Computed values

| Crystal | Symmetry | Case | Method | Remark | Atomic f spin population ρf (PAW sphere) [electrons] |
|---|---|---|---|---|---|
| HfO2 | Pca21 | Sr on Hf's site next to Sr on Hf's site, charge 0, spin 1, about C1 symmetry, nucleus: Sr with 8 O at 2.32 to 3.02 Å, part of the defect, 2.32 Å from the atom with the most spin | DFT-HSE06 | the electron may be partly the host's own | 0.004 |